Simulation summary

| Crystal | Symmetry | System | Method | Remark | Result |
|---|---|---|---|---|---|
| alpha-quartz silica | P3_221 | Fe_Si, lowest-energy configuration for each charge state | HSE06 hybrid DFT | the supercell may bias an open shell's anisotropy; not checked against measurements | linear strain dependence of the formation energy under in-plane biaxial tension on (001), defect charge +1, Fermi level pinned at the valence band edge 16 meV/%; rate of change of the formation energy with uniaxial-stress tensile strain along [100], q = +1, Fermi energy at the valence band edge, lowest value over orientations 3 meV/%; max. dE_f/dε over orientations (uniaxial stress ∥ [100], tensile ε > 0, q = +1, EF = E_VBM) 16 meV/% |
| MgO (magnesium oxide) | - | Va_Mg-Va_Mg pair, lowest-energy configuration for each charge state | HSE06 hybrid DFT | the pair may not be bound; the supercell may bias an open shell's anisotropy; not checked against measurements | minimum dE_f/dε over defect orientations for biaxial tensile strain in the (001) plane, q = -3, EF at the VBM -160 meV/%; max. slope of formation energy vs. (001) biaxial tensile strain across orientational variants of the defect, q = -3, EF = VBM -147 meV/%; rate of change of the formation energy with uniaxial-stress tensile strain along [110], q = -3, Fermi energy at the valence band edge, lowest value over orientations -92 meV/%; max. dE_f/dε over orientations (uniaxial stress ∥ [110], tensile ε > 0, q = -3, EF = E_VBM) -49 meV/% |
| ferroelectric orthorhombic hafnia | - | C_O-Ti_Hf pair, lowest-energy configuration for each charge state | r2SCAN meta-GGA | the pair may not be bound; the supercell may bias an open shell's anisotropy; not checked against measurements | linear strain dependence of the formation energy under in-plane biaxial tension on (001), defect charge -3, Fermi level pinned at the valence band edge -173 meV/%; strain derivative of the defect formation energy under uniaxial tension along [100], charge state -3, Fermi level at the VBM -4 meV/% |
| alpha-aluminum oxide | R-3c | Li_Al, lowest-energy configuration for each charge state | HSE06 hybrid DFT | the supercell may bias an open shell's anisotropy; not checked against measurements | linear strain dependence of the formation energy under in-plane biaxial tension on (001), defect charge -1, Fermi level pinned at the valence band edge -188 meV/%; rate of change of the formation energy with uniaxial-stress tensile strain along [100], q = -1, Fermi energy at the valence band edge, lowest value over orientations -68 meV/%; max. dE_f/dε over orientations (uniaxial stress ∥ [100], tensile ε > 0, q = -1, EF = E_VBM) -64 meV/% |
| InGaZnO4 (IGZO) | P2/m | N_O-N_O pair, cation-ordered cell, minimum-energy defect configuration for every charge state | r2SCAN meta-GGA | the supercell may bias an open shell's anisotropy; not checked against measurements | linear strain dependence of the formation energy under in-plane biaxial tension on (001), defect charge +1, Fermi level pinned at the valence band edge 120 meV/%; strain derivative of the defect formation energy under uniaxial tension along [100], charge state +1, Fermi level at the VBM -23 meV/% |
| cubic indium(III) oxide | - | N_O, lowest-energy configuration for each charge state | DD-r²SCAN | the supercell may bias an open shell's anisotropy; not checked against measurements | minimum dE_f/dε over defect orientations for biaxial tensile strain in the (001) plane, charge state 0 -50 meV/%; (dE_f/dε_∥)_max over orientations, (001) biaxial strain, tension positive, q = 0 -6 meV/%; lowest slope of formation energy vs. tensile strain among defect orientations, uniaxial stress along [110], charge 0 -33 meV/%; highest slope of formation energy vs. tensile strain among defect orientations, uniaxial stress along [110], charge 0 3 meV/% |
| monoclinic zirconium dioxide | - | Se_O, lowest-energy configuration for each charge state | r2SCAN meta-GGA | the supercell may bias an open shell's anisotropy; not checked against measurements | linear strain dependence of the formation energy under in-plane biaxial tension on (001), defect charge -1, Fermi level pinned at the valence band edge -366 meV/%; strain derivative of the defect formation energy under uniaxial tension along [100], charge state -1, Fermi level at the VBM -62 meV/% |
| β-silicon nitride | - | Ta_i, lowest-energy configuration for each charge state | DD-r²SCAN | the supercell may bias an open shell's anisotropy; not checked against measurements | linear strain dependence of the formation energy under in-plane biaxial tension on (001), defect charge +1, Fermi level pinned at the valence band edge -52 meV/%; rate of change of the formation energy with uniaxial-stress tensile strain along [100], q = +1, Fermi energy at the valence band edge, lowest value over orientations -66 meV/%; max. dE_f/dε over orientations (uniaxial stress ∥ [100], tensile ε > 0, q = +1, EF = E_VBM) 16 meV/% |